Simulation summary

With DFT (r2SCAN), we obtain for Ti2Sn [Cmcm] a bulk modulus B0 of 104 GPa. Calculations on V2F7 [C2/c] with r2SCAN+U yield an E above hull of 7 meV atom⁻¹ and a calculated density of 3.03 g/cm³. Calculations on Ag₄HgGe₂S₇ [Cc, monoclinic] with DFT (r2SCAN) yield an average Bader volume of Ag of 21.7 Å3, an average Bader volume of Hg of 24.8 Å3, an average Bader volume of Ge of 13.2 Å3 and an average Bader volume of S of 25.6 Å3. With DFT (r2SCAN), we obtain for SrZn₂AsN [Cmcm, orthorhombic] an average Bader volume of Sr of 17.5 Å3, an average Bader volume of Zn of 13.6 Å3, an average Bader volume of As of 26.8 Å3 and an average Bader volume of N of 16.2 Å3. Calculations on PdAl₄Si [I4₁/amd, tetragonal] with DFT (r2SCAN) yield a bulk modulus B0 of 102 GPa. With r2SCAN+rVV10, we obtain for Rb3Np2PuS6 [C2/m] a formation enthalpy of -1.94 eV atom⁻¹. With r2SCAN+rVV10, we obtain for Pt₂RhS₆ [C2/m, monoclinic] a DOS at EF with SOC of 0.37 per eV per atom and an atomization energy per atom with SOC of 4.32 eV atom⁻¹. With DFT (r2SCAN), we obtain for La₂PdPt₄Zn₃ [P4̄m2, tetragonal] a L* of 77, a CIE 1976 a* coordinate of 1, a b* (CIELAB color) of 3 and a colour coordinate C* (CIELAB) of 3.